Calculated properties

crystal & space group & method & modulus of rigidity (Hill average) [GPa] & polycrystalline Young's modulus (Hill) [GPa] & single-crystal elastic constant C11 [GPa] & single-crystal elastic constant C12 [GPa] & single-crystal elastic constant C44 [GPa] & highest Gamma-point phonon wavenumber of the calculated cell [1/cm] \\
\hline
Rh$_3$Ni & Pm$\bar{3}$m & MACE-MPA-0 (machine-learned potential) & 119.6 & 310.1 & 364.9 & 198.4 & 152.5 & 197.8 \\